Simulation summary

When an F atom (bonded to S, and to Hf of the surface) of intact adsorbed SF4 on HfO2 (amorphous, 6.7 surface OH per nm²) (adsorbate coverage of 0.84 per nm²) is calculated with r2SCAN+rVV10 (remark: one small patch, and a learned potential made the glass), the F–S bond length is 1.85 Å, the fluorine–hafnium bond distance to the surface is 2.34 Å and the perpendicular height above the outermost heavy atom of the adsorbate-free substrate is -1.5 Å.